ZnTe, Zr replacing Zn (Zr_{Zn}), 1-in-16 replacement by DFT-r2SCAN => total spin moment per cell 2 μB, largest atomic spin magnetic moment 1.187 μB
orthorhombic Li4Mg2SiGe (Cmm2, #35), P replacing Si (P_{Si}), 1-in-4 replacement by DFT-r2SCAN (remark: doubtful: the moment doesn't fit the electron count, so bands are partly filled on this k-mesh) => total spin moment per cell 0.778 μB, largest atomic spin magnetic moment 0.031 μB
monoclinic Ca2WO5 (C2, #5), Sc replacing Ca (Sc_{Ca}), 1-in-8 replacement by r2SCAN+D3(BJ)-ATM (remark: doubtful) => total spin moment per cell 0.333 μB, largest atomic spin magnetic moment 0.079 μB
monoclinic Ba2Mn2As2O (C2/m, #12), F replacing O (F_{O}), 1-in-4 replacement by DFT-PBEsol (remark: doubtful) => total spin moment per cell 0.003 μB, largest atomic spin magnetic moment 3.414 μB
ScAl4N5 (Cm), C substituting for N (site 4 of 5), 1 in 15 by DFT-PBEsol => total spin moment per cell 1 μB, largest atomic spin magnetic moment 0.466 μB
triclinic GaAsS3Se (P1, #1), neutral vacancy on the As sublattice (V_{As}), supercell of 36 atoms by WC => total spin moment per cell 1 μB, largest atomic spin magnetic moment 0.311 μB
wolframite-type NiMoO4, Ir replacing Mo (Ir_{Mo}), 1-in-4 replacement by SCAN+rVV10 (remark: not the ground state) => total spin moment per cell 7 μB, largest atomic spin magnetic moment 1.585 μB
tetragonal Ba3PtO4 (I4/mmm, #139), neutral vacancy on the Pt sublattice (V_{Pt}), supercell of 32 atoms by DFT (LDA) (remark: doubtful) => total spin moment per cell 0.417 μB, largest atomic spin magnetic moment 0.365 μB
Li2AgBiCl6 (R3), Si substituting for Bi, 1 in 4 by DFT-PBEsol => total spin moment per cell 1 μB, largest atomic spin magnetic moment 0.318 μB
monoclinic Ca5ZnO6 (C2/m, #12), Na replacing Ca (Na_{Ca}) (site 3 of 3), 1-in-20 replacement by DFT-r2SCAN => total spin moment per cell 0.999 μB, largest atomic spin magnetic moment 0.074 μB
ZnTiN2 (Pna21), In substituting for Ti, 1 in 8 by r2SCAN+D3(BJ)-ATM => total spin moment per cell 1 μB, largest atomic spin magnetic moment 0.111 μB
cubic Cs2KMoF6 (Fm-3m, #225), neutral native Cs interstitial (Cs_{i}), supercell of 30 atoms by DFT-PBEsol => total spin moment per cell 8 μB, largest atomic spin magnetic moment 1.860 μB
Ca2Ga2O5 (Ima2), Cd substituting for Ga (4-fold site), 12.5% Cd by DFT-HSE06 (remark: doubtful) => total spin moment per cell 1 μB
orthorhombic SnTeS4 (Pmn21, #31), Bi replacing Te (Bi_{Te}), 1-in-4 replacement by r2SCAN+D3(BJ) (remark: doubtful: the moment doesn't fit the electron count, so bands are partly filled on this k-mesh) => total spin moment per cell 0.556 μB, largest atomic spin magnetic moment 0.078 μB
rhombohedral CaSiF6 (R-3, #148), neutral vacancy on the Si sublattice (V_{Si}), supercell of 32 atoms by r2SCAN+D3(BJ)-ATM => total spin moment per cell 4 μB, largest atomic spin magnetic moment 0.656 μB
monoclinic Mg3Y2Si3N8 (Pm, #6), neutral vacancy on the Si sublattice (V_{Si}) (site 2 of 2), supercell of 32 atoms by BEEF-vdW => total spin moment per cell 4 μB, largest atomic spin magnetic moment 0.504 μB